Computed values

[transition-state theory on r2SCAN+rVV10 (no better than guessing on published processes)] W(110) (clean) vs. a-SiO2 (4.1 OH nm⁻²), initial uptake of HfCl4 after the inhibitor 1,3-dimethylimidazol-2-ylidene (100 Pa; a layer with a one-molecule gap in each cell wherever it stays, which leaves SiO2 with none), precursor at 10 Pa (remark: this method missed its lab check on sticking probabilities; first steps on ideal surfaces, not a film's selectivity; one patch of a glass that a learned potential made; the slab has a lower form; this approach missed its lab check on selectivity; uptake on SiO2 may be too high; uptake on W(110) may be too high): log10 of the uptake rate on W(110) over that on SiO2 (150 °C) = 0.0, log10 of the uptake rate on W(110) over that on SiO2 (250 °C) = 0.0, log10 of the uptake rate on W(110) over that on SiO2 (350 °C) = 0.0